Simulation summary

Formula; Space group; Case; Method; Remark; Result
HfZrO4; Cmmm; interstitial Al; DD-RSH-CAM; this charge state isn't settled; "nearest-neighbour Al–O distance, charge state +3 1.78 angstrom; nearest-neighbour Al–O distance, charge state +2 1.78 angstrom; nearest-neighbour Al–O distance, charge state 0 1.77 angstrom"
B-niobium pentoxide; C2/c; Al atom occupying a Nb lattice site; DFT-HSE06; -; "nearest-neighbour Al–O distance, charge state 0 1.80 angstrom; distance of the Al atom from the lattice site, charge 0 0.19 angstrom; nearest-neighbour Al–O distance, charge state -2 1.85 angstrom; distance of the Al atom from the lattice site, charge -2 0.17 angstrom"